PBE0 predicts that the scandium indium gallium nitride Sc3In2GaN6 (R3) (remark: doubtful: it includes the strain energy of another functional's geometry) has an energy of mixing from ScInN2 and ScGaN2 in the P3m1 structure of -7.856 meV/atom.